Computed values

Within AM05, Cd3Cu2FeO6 [C2/m, monoclinic] is found to have a formation energy of -0.79 eV per atom.
AlInZr8 [P4/m, tetragonal] was studied in optB88-vdW (remark: doubtful: it includes the strain energy of another functional's geometry), where its formation energy equals -0.18 eV per atom.